When an O atom (bonded to 1 In, 1 Ga and 2 Zn at 1.91 to 2.27 Å) in amorphous InGaZnO4 of low density (5.24 g/cm³) (defect-free, quenched sample 6) is calculated with r2SCAN meta-GGA (remark: such values missed their lab check; a learned potential made the glass), the ¹⁷O quadrupolar coupling constant C_Q is -3.76 MHz and the quadrupole asymmetry parameter η is 0.17.